amorphous InGaZnO4 (cooled at 270 K/ps), Ga atom (bonded to 5 O; 2.69 Å from the defect) at an O vacancy (charge +2; the missing O was bonded to 1 Ga and 2 Zn; nearest metals Zn at 2.2 Å, Zn at 2.4 Å, Ga at 2.5 Å, Ga at 2.7 Å and Ga at 2.7 Å) by LAK on r2SCAN geometries (remark: such values missed their lab check; a learned potential made the glass; includes a lasting rearrangement of the glass) => C_Q (e²qQ/h) of ⁷¹Ga 16.5 MHz